Simulation summary

We ran PBE on Ti2Zr (P6/mmm) and found that its cell volume per atom is 19.4 A^3/atom.